Simulation summary

rutile SnO2 in P42/mnm, Ti on Sn's site, charge +1, spin 1/2, about C2v symmetry, nucleus: O with 2 Sn at 2.20 Å and 1 Ti at 2.21 Å, with the most spin; r2SCAN on HSE06 geometries (remark: in a test radical the isotropic part was over 25% off the all-electron value); isotropic ¹⁷O hyperfine coupling a -80.4 MHz; axial ¹⁷O hyperfine coupling b (A∥ = a + 2b) -101 MHz
zircon-type HfSiO4, V_Hf defect, charge +1, spin 1/2, about C1 symmetry, nucleus: O with 1 Si at 1.63 Å and 2 Hf at 2.12 to 2.33 Å, 2.68 Å from the atom with the most spin; r2SCAN on HSE06 geometries (remark: the state is in doubt; in a test radical the isotropic part was over 25% off the all-electron value); isotropic ¹⁷O hyperfine coupling a -11.3 MHz; axial ¹⁷O hyperfine coupling b (A∥ = a + 2b) -9.38 MHz
bixbyite In2O3, N_O defect, charge +3, spin 1, about C1 symmetry, nucleus: O with 4 In at 2.06 to 2.30 Å, 3.22 Å from the atom with the most spin; r2SCAN on HSE06 geometries (remark: in a test radical the isotropic part was over 25% off the all-electron value); isotropic ¹⁷O hyperfine coupling a -2.48 MHz; axial ¹⁷O hyperfine coupling b (A∥ = a + 2b) -2.27 MHz
m-HfO2, Co_i defect, charge +2, spin 1/2, about Ci symmetry, nucleus: O with 4 Hf at 2.17 to 2.23 Å, 3.1 Å from the atom with the most spin, mean of 2 alike; DD-PBE0 on HSE06 geometries; isotropic ¹⁷O hyperfine coupling a -0.36 MHz; axial ¹⁷O hyperfine coupling b (A∥ = a + 2b) -0.57 MHz; quadrupole coupling eQVzz/h of ¹⁷O -0.61 MHz; net spin on the atom (in its Voronoi cell) 0.001 electrons
α-quartz SiO2, F_O–B_Si, charge -1, spin 1/2, about C1 symmetry, nucleus: O with 2 Si at 1.61 Å, 3.91 Å from the atom with the most spin; DD-PBE0 on HSE06 geometries (remark: this charge is never the stable one); isotropic ¹⁷O hyperfine coupling a -4.00 MHz; axial ¹⁷O hyperfine coupling b (A∥ = a + 2b) -0.61 MHz; quadrupole coupling eQVzz/h of ¹⁷O -5.43 MHz; net spin on the atom (in its Voronoi cell) 0.003 electrons
hafnium zirconium oxide (HfZrO4) in No. 7, Cu_Hf defect, polar orthorhombic phase, Hf and Zr in alternate (001) planes, charge +2, spin 3/2, about C1 symmetry, nucleus: O with 2 Hf at 2.08 to 2.16 Å, 1 Zr at 2.24 Å and 1 O at 2.31 Å, 5.03 Å from the atom with the most spin; r2SCAN on HSE06 geometries (remark: a lower, rearranged state exists; in a test radical the isotropic part was over 25% off the all-electron value); isotropic ¹⁷O hyperfine coupling a -20.2 MHz; axial ¹⁷O hyperfine coupling b (A∥ = a + 2b) -15.5 MHz
rutile GeO2 in P42/mnm, N on O's site next to interstitial H, charge +1, spin 1/2, about Cs symmetry, nucleus: O with 3 Ge at 1.88 to 1.91 Å, 2.68 Å from the atom with the most spin, mean of 2 alike; PBEsol on HSE06 geometries; isotropic ¹⁷O hyperfine coupling a -1.07 MHz; axial ¹⁷O hyperfine coupling b (A∥ = a + 2b) -4.16 MHz; quadrupole coupling eQVzz/h of ¹⁷O 7.30 MHz; net spin on the atom (in its Voronoi cell) 0.022 electrons
ZrSiO4 in No. 141, V_Zr defect, charge -3, spin 1/2, about Cs symmetry, nucleus: O with 1 Si at 1.69 Å and 1 Zr at 2.37 Å, with the most spin; DD-PBE0 on HSE06 geometries (remark: this charge is never the stable one; the state is in doubt); isotropic ¹⁷O hyperfine coupling a -39.4 MHz; axial ¹⁷O hyperfine coupling b (A∥ = a + 2b) -131 MHz; quadrupole coupling eQVzz/h of ¹⁷O -14.9 MHz; net spin on the atom (in its Voronoi cell) 0.893 electrons
zincite (ZnO), Mn_Zn defect, charge +2, spin 3/2, about Cs symmetry, nucleus: O with 1 Mn at 1.77 Å and 3 Zn at 2.13 to 2.15 Å, 1.77 Å from the atom with the most spin; DD-PBE0 on HSE06 geometries; isotropic ¹⁷O hyperfine coupling a -2.41 MHz; axial ¹⁷O hyperfine coupling b (A∥ = a + 2b) 7.32 MHz; quadrupole coupling eQVzz/h of ¹⁷O -4.98 MHz; net spin on the atom (in its Voronoi cell) -0.001 electrons
monoclinic Ga2O3, O_i–Si_Ga, charge 0, spin 1/2, on the Ga site with 4 O at a mean 1.84 Å, about C1 symmetry, nucleus: O with 1 Si at 1.76 Å, 2 Ga at 1.92 to 2.02 Å and 1 O at 2.01 Å, 2.01 Å from the atom with the most spin; r2SCAN on HSE06 geometries (remark: this charge is never the stable one; in a test radical the isotropic part was over 25% off the all-electron value); isotropic ¹⁷O hyperfine coupling a -66.9 MHz; axial ¹⁷O hyperfine coupling b (A∥ = a + 2b) -45.4 MHz
α-Al2O3 in No. 167, La_Al defect, charge +2, spin 1, about C1 symmetry, nucleus: O with 3 Al at 1.88 to 2.00 Å and 1 O at 2.12 Å, with the most spin, mean of 2 alike; hybrid DFT (HSE06); isotropic ¹⁷O hyperfine coupling a -28.5 MHz; axial ¹⁷O hyperfine coupling b (A∥ = a + 2b) -45.0 MHz; quadrupole coupling eQVzz/h of ¹⁷O -9.16 MHz; field-gradient asymmetry η 0.35; net spin on the atom (in its Voronoi cell) 0.549 electrons; net s spin on the atom (in its PAW sphere) 0.011 electrons
indium gallium zinc oxide (InGaZnO4) in No. 10, S_O defect, Ga and Zn ordered in rows, charge +3, spin 1/2, on the O site with 3 In and 1 Zn at a mean 2.12 Å, about C1 symmetry, nucleus: O with 1 S at 1.63 Å, 1 Ga at 1.98 Å and 1 Zn at 2.19 Å, 1.63 Å from the atom with the most spin; PBEsol on HSE06 geometries (remark: this charge is never the stable one); isotropic ¹⁷O hyperfine coupling a -5.32 MHz; axial ¹⁷O hyperfine coupling b (A∥ = a + 2b) -14.0 MHz; quadrupole coupling eQVzz/h of ¹⁷O -9.17 MHz; net spin on the atom (in its Voronoi cell) 0.079 electrons